First-principles data

gas-phase complex formed between MoOCl₄ and cyclic OSiH₂OSiH₂OSiH₂ before they react to yield MoO(OSiH₂OSiH₂OSiH₂Cl)Cl₃, singlet; second reactant: a molecular model of a siloxane ring of three Si; surface modeled: silica by r²SCAN-D4//ωB97X-D3(BJ) (remark: not checked against measurements) => enthalpy change from the free reactants at 298 K -31.6 kJ mol⁻¹
gas-phase dissociative ionization e⁻ + PH2Me → PHMe + H⁺ + 2 e⁻ by r²SCAN-D4//ωB97X-D3(BJ) (remark: not checked against measurements) => thermochemical threshold at 0 K 16.88 eV
anatase-type TiO₂ containing 1 titanium vacancy and 4 O-site F for every 8 formula units, lowest arrangement found, stress-free, space group P2, the ideal anatase cell's axes a ≤ b by DFT-PBEsol (remark: not checked against measurements) => a 3.809 angstrom, lattice parameter b 3.809 angstrom, cell parameter along the c axis 9.388 angstrom, V_cell/Z 34.04 Å³, largest absolute difference between a cell angle and 90° 0.4 °
ZrO₂, tetragonal, S.G. P42/nmc, cation sites 3.12% Mg and 6.25% Nb, stress-free, one quasi-random Zr29Nb2MgO64 cell by r²SCAN+rVV10 => ECN(Nb) 4.3, d_mean(Nb), bond length 1.925 angstrom, ECN(Zr) 6.7, d_mean(Zr), bond length 2.153 angstrom, ECN(Mg) 5.5, d_mean(Mg), bond length 2.115 angstrom
w-AlN with 12.5% Hf and 4.17% compensating vacancies on the cation sublattice, stress-free, one quasi-random Al40Hf6N48 cell by r²SCAN+rVV10 => unit-cell volume per cation site 21.69 Å³, c/a ratio 1.558, ⟨u⟩ 0.3941
clean Cu(111), reaction AlCl3 → AlCl2* + Cl*, 0.88 nm² cell, gas at 10 Pa by transition-state theory on optB88-vdW//r²SCAN+rVV10 (remark: r2SCAN+rVV10 missed its lab check on sticking probabilities) => activation energy of the reaction from the adsorbed state, from the local Arrhenius slope at 250 °C 0.24 eV, decadic logarithm of the rate coefficient in s⁻¹ for reaction out of the adsorbed state at 250 °C 10.2, log10 of the rate constant of the reverse reaction in s⁻¹ at 250 °C 11.7, log10 of forward reaction events per site per second at 250 °C, disregarding the reverse reaction 4.3
gas-phase reaction AlMe2(iPr) → AlHMe2 + propene by ωB97M-V//PBE0-D3(BJ) (remark: this method missed its lab check) => ΔH‡ (298 K), one step 124.8 kJ mol⁻¹, Gibbs activation energy of the one-step reaction at 298 K and 1 bar 133 kJ mol⁻¹, Gibbs activation energy of the one-step reaction at 500 K and 1 bar 136 kJ mol⁻¹, Gibbs activation energy of the one-step reaction at 700 K and 1 bar 139 kJ mol⁻¹
gaseous SnMe3(OMe), name: methoxotrimethyltin by ωB97M-V//ωB97X-D3(BJ) (remark: the ion is at best metastable) => fraction of the excess-electron orbital not spanned by the occupied free-atom shells at the anion equilibrium geometry 6 %, root-mean-square radius of the excess electron's orbital at the optimized anion geometry 2.2 angstrom
gas-phase dissociation TiCpF⁻ → TiCp + F⁻ by ωB97M-V//ωB97X-D3(BJ) (remark: not checked against measurements; a ground state's spin is unsure) => fragmentation energy at 0 K 3.70 eV
dissociative electron ionisation of an isolated AlBr₂I molecule giving neutral AlBrI, Br⁺ and 2 outgoing electrons by r²SCAN-D4//ωB97X-D3(BJ) (remark: not checked against measurements) => thermochemical threshold at 0 K 15.90 eV
cerium-doped HfO₂ in the polar Pca2_1 phase, Ce on 6.25% of cation sites, clamped to the polar phase's (111) plane at -1% biaxial strain, in its own lowest orientation, one quasi-random Hf30Ce2O64 cell by HSE06 on r²SCAN+rVV10 geometries (remark: not checked against measurements) => calculated energy gap (counting any defect levels) 4.06 eV
amorphous SiO2 with 4.1 OH per nm², reaction C6H4N3* + H* → benzotriazole at a full inhibitor layer of benzotriazole (bound by benzotriazole + OH* → C6H4N3* + H2O; 2.1 per nm²), 1.45 nm² cell by transition-state theory on ωB97M-V//r²SCAN+rVV10 (remark: r2SCAN+rVV10 missed its lab check on layers' densities and losses; one patch of a glass that a learned potential made; the slab has a lower form) => Arrhenius activation energy for desorption of the gaseous product at 250 °C 0.87 eV, log10(k_des/s⁻¹) of the gaseous product at 250 °C 8.8